Formula & Symmetry & Case & Theory & Remark & Substitution energy [eV] \\
\hline
alpha-Zn$_3$V$_2$O$_8$ & - & phosphorus-for-zinc substitution (site 1 of 2), 1 in 6 & DFT-r2SCAN & - & 2.72 \\
MnFe$_2$Pt$_2$Ni & P2/m, #10 & silver-for-platinum substitution, 1 in 16 & DFT-PBEsol & - & 1.51 \\
palmierite-type Ba$_3$V$_2$O$_8$ & - & hafnium-for-vanadium substitution, 1 in 4 & DFT-PBEsol & - & 2.02 \\
MgPd$_5$ & R32, #155 & silver-for-palladium substitution (next to 2 Mg and 10 Pd), 1 in 20 & MACE-MPA-0 (machine-learned potential) & - & 0.12 \\
Ca$_3$Mg$_2$Ag & P4/mmm, #123 & manganese-for-magnesium substitution, 1 in 8 & r²SCAN+rVV10 & - & 0.76 \\
Cd$_4$OF$_6$ & P4$_2$/nmc, #137 & sulfur-for-fluorine substitution (site 1 of 2), 1 in 24 & DFT (LDA) & doubtful: it includes the strain energy of another functional's geometry & 5.13 \\
MnNi$_5$P & P4/mmm, #123 & copper-for-nickel substitution (11-fold site), 1 in 20 & DFT-r2SCAN & - & 0.42 \\
Y$_2$In$_3$ & Fdd2, #43 & gallium-for-indium substitution (11-fold site), 1 in 18 & DFT-HSE06 & - & -0.09 \\
Au$_3$CuSn$_4$ & P$\bar{3}$m1, #164 & antimony-for-tin substitution (site 1 of 4), 1 in 24 & SevenNet-l3i5 (machine-learned potential) & - & 0.14 \\
Ti$_2$Ir$_2$Co$_2$ZnGa & P$\bar{4}$m2, #115 & aluminum-for-zinc substitution, 1 in 4 & MACE-MPA-0 (machine-learned potential) & - & -1.12 \\
ordered In$_{0.625}$Ga$_{0.25}$Al$_{0.125}$N & P3m1, #156 & arsenic-for-nitrogen substitution (site 2 of 8), 1 in 24 & PBEsol+D3(BJ) & doubtful: it includes the strain energy of another functional's geometry & 2.05 \\
Hf$_8$C$_3$N$_2$ & C2/m, #12 & selenium-for-carbon substitution (site 2 of 2), 1 in 6 & DFT-r2SCAN & - & 2.77 \\